Simulation summary

HSE06 ΔSCF on r²SCAN+rVV10 geometries run on a-SiO2 (4.1 OH/nm²), C atom (in a molecule with no bond to the surface; bonded to 3 H and Si; one of 3 alike) of intact adsorbed SiMe3(OMe), surface concentration Γ = 0.69 nm⁻² (remark: its lab check passed, but had no case like this; one small patch, and a learned potential made the glass; the surface is metastable, as it has a lower form) finished: E_B(C 1s) (adsorbate-free surface E_vac = 0, calibrated to one experimental line) = 289.43 eV